| formula | symmetry | theory | result |
|---|---|---|---|
| GeAsP | C2 | r2SCAN+rVV10 | hole DOS mass mdh 2.0 m₀; effective density of states for holes at room temperature 7e+19 per cm³; E(VB) − E(VB−1) 0.28 eV |
| LaAgBr₄ | C2/m, #12 | r2SCAN+rVV10 | hole DOS mass mdh 2.0 m₀; effective density of states for holes at room temperature 7e+19 per cm³; E(VB) − E(VB−1) 0.32 eV |
| Sb₃AsS₆ | Cmc2₁, #36 | r2SCAN+rVV10 | hole DOS mass mdh 2.9 m₀; effective density of states for holes at room temperature 1.2e+20 per cm³; E(VB) − E(VB−1) 0.00 eV |
| orthorhombic CuGeO₃ | - | r²SCAN | hole DOS mass mdh 6.6 m₀; effective density of states for holes at room temperature 4.3e+20 per cm³; VB1–VB2 splitting in the spin channel of the VBM 0.00 eV |
| HgV₂O₂F₈ | P1̄, #2 | r2SCAN+rVV10 | hole DOS mass mdh 7.2 m₀; effective density of states for holes at room temperature 4.9e+20 per cm³; E(VB) − E(VB−1) 0.01 eV |
| YBiBr6 | C2 | r2SCAN+rVV10 | hole DOS mass mdh 4.8 m₀; effective density of states for holes at room temperature 2.6e+20 per cm³; E(VB) − E(VB−1) 0.19 eV |
| NH₄CdPO₄·H₂O | Pnma, #62 | r2SCAN+rVV10 | hole DOS mass mdh 8.9 m₀; effective density of states for holes at room temperature 6.7e+20 per cm³; E(VB) − E(VB−1) 0.00 eV |
| C8H2Cl2O4Zn | P21/c | r2SCAN+rVV10 | hole DOS mass mdh 3.9 m₀; effective density of states for holes at room temperature 1.9e+20 per cm³; E(VB) − E(VB−1) 0.07 eV |
| UO₂(SeO₃) | P2₁/m, #11 | r2SCAN+rVV10 | hole DOS mass mdh 3.3 m₀; effective density of states for holes at room temperature 1.5e+20 per cm³; E(VB) − E(VB−1) 0.18 eV |
| NaNbOBr₄ | C2, #5 | r2SCAN+rVV10 | hole DOS mass mdh 8.2 m₀; effective density of states for holes at room temperature 5.9e+20 per cm³; E(VB) − E(VB−1) 0.04 eV |
| Zn2(SeO4)(TeO3) | P21 | r²SCAN | hole DOS mass mdh 18 m₀; effective density of states for holes at room temperature 1.9e+21 per cm³; E(VB) − E(VB−1) 0.00 eV |
| C₁₆H₁₂Ag₂N₈ | P1̄, #2 | r2SCAN+rVV10 | hole DOS mass mdh 2.5 m₀; effective density of states for holes at room temperature 9.8e+19 per cm³; E(VB) − E(VB−1) 0.26 eV |
| Nb₂PS₁₀ | P2₁2₁2, #18 | r2SCAN+rVV10 | hole DOS mass mdh 6.1 m₀; effective density of states for holes at room temperature 3.8e+20 per cm³; E(VB) − E(VB−1) 0.00 eV |
| Tl₂FeBr₂F₂ | C2/m, #12 | r2SCAN+U+rVV10 | hole DOS mass mdh 17 m₀; effective density of states for holes at room temperature 1.8e+21 per cm³; VB1–VB2 splitting in the spin channel of the VBM 0.20 eV |
| HoTe₂O₅Cl | P1̄, #2 | r2SCAN+rVV10 | hole DOS mass mdh 1.6 m₀; effective density of states for holes at room temperature 5.2e+19 per cm³; E(VB) − E(VB−1) 0.06 eV |
| Ge2SeS | Pmc21 | r2SCAN+rVV10 | hole DOS mass mdh 1.8 m₀; effective density of states for holes at room temperature 5.9e+19 per cm³; E(VB) − E(VB−1) 0.26 eV |
| Sn₂GeF₈ | C2/m, #12 | r2SCAN+rVV10 | hole DOS mass mdh 7.7 m₀; effective density of states for holes at room temperature 5.3e+20 per cm³; E(VB) − E(VB−1) 0.29 eV |
| ordered Hf₀.₅Zr₀.₅Se₂ | C2/m, #12 | r2SCAN+rVV10 | hole DOS mass mdh 0.94 m₀; effective density of states for holes at room temperature 2.3e+19 per cm³; E(VB) − E(VB−1) 0.00 eV |
| CuS₂Cl | P2₁/c, #14 | r2SCAN+rVV10 | hole DOS mass mdh 3.5 m₀; effective density of states for holes at room temperature 1.7e+20 per cm³; E(VB) − E(VB−1) 0.00 eV |
| Ir(SH)S | P2₁/m, #11 | r2SCAN+rVV10 | hole DOS mass mdh 3.6 m₀; effective density of states for holes at room temperature 1.7e+20 per cm³; E(VB) − E(VB−1) 0.35 eV |
| Ti₂TeS₆ | C2/m, #12 | r2SCAN+rVV10 | hole DOS mass mdh 0.83 m₀; effective density of states for holes at room temperature 1.9e+19 per cm³; E(VB) − E(VB−1) 0.67 eV |
| ordered HfSe₁.₅S₀.₅ | Pmn2₁, #31 | r2SCAN+rVV10 | hole DOS mass mdh 0.65 m₀; effective density of states for holes at room temperature 1.3e+19 per cm³; E(VB) − E(VB−1) 0.00 eV |
| InIBr2 | C2/m | r2SCAN+rVV10 | hole DOS mass mdh 2.1 m₀; effective density of states for holes at room temperature 7.6e+19 per cm³; E(VB) − E(VB−1) 0.04 eV |
| C₂₂H₂₄Cd₂N₆O₁₄ | P1̄, #2 | r2SCAN+rVV10 | hole DOS mass mdh 13 m₀; effective density of states for holes at room temperature 1.2e+21 per cm³; E(VB) − E(VB−1) 0.03 eV |